[DFT (r2SCAN)] FeIr2Pt [P2/m]: g(EF) = 0.73 per eV per atom
[DFT (r2SCAN)] Sc5Rh4Ga [P4/mmm]: g(EF) = 0.32 per eV per atom
[DFT (r2SCAN)] Y4Cu3Ga [R-3m]: g(EF) = 0.63 per eV per atom
[DFT (r2SCAN)] Mg2Ag2Zn15 [R-3m]: g(EF) = 0.25 per eV per atom
[DFT (r2SCAN)] FeRh4Al3 [P4/mmm]: g(EF) = 0.25 per eV per atom
[r²SCAN+rVV10] Ca7Sb3N2 [I4/mmm]: g(EF) = 0.27 per eV per atom
[DFT (r2SCAN)] RaMgSi [P4/nmm]: g(EF) = 0.089 per eV per atom
[DFT (r2SCAN)] Co6Si2B [P-62m]: g(EF) = 0.49 per eV per atom
[DFT (r2SCAN)] La7Ir4Pd [Cm]: g(EF) = 0.63 per eV per atom
[DFT (r2SCAN)] Ag2Mo3OSe6 [P-62m]: g(EF) = 0.087 per eV per atom
[DFT (r2SCAN)] Ca2AgSi3 [Fmmm]: g(EF) = 0.13 per eV per atom
[DFT (r2SCAN)] Sr3Zn2Ge2 [C2/m]: g(EF) = 0.46 per eV per atom